Computed values

yttrium manganese cobalt boride (YMn3CoB) in #191; DFT (r2SCAN); computed bandgap: 0.00 eV
CsCuFe<sub>2</sub>S<sub>4</sub> in Cm; DFT (r2SCAN); volume: 28.0 Å^3/atom